DFT results

LDA gives trigonal W2Ta2S3Te4Se in P3m1 (remark: doubtful: it includes the strain energy of another functional's geometry) a mixing enthalpy with respect to P3m1 W2Ta2S3Se5 and P3m1 W2Ta2S3Te5 of 8.773 meV atom⁻¹.